We ran a mean-field microkinetic model on RPBE//rev-vdW-DF2 (worse than guessing on published processes) on thermal ALD of NiSi with a Ni(CH<sub>2</sub>CHCH<sub>2</sub>)<sub>2</sub> half-cycle followed by a SiH<sub>2</sub>I<sub>2</sub> half-cycle on Ni/Si-terminated NiSi(010), axis setting b < a < c (doses: 10 Pa for 2 s then 100 Pa for 10 s, with 5 s purges) (remark: this model missed its lab check; growth from the precursor alone may be false; the precursor already loosens a ligand as it lands; the model has no sink for the precursor's carbon, so any that stays limits growth; some by-products' volatility is assumed; saturation is unsure, as dense layers rebuild the surface; no growth of NiSi, with solid C favoured; that may be false, as this functional puts deposition too far uphill; not yet steady) and found that its net Ni GPC at 100 °C is 0.035 atoms/nm² and its net Si GPC at 100 °C is 0.020 atoms/nm².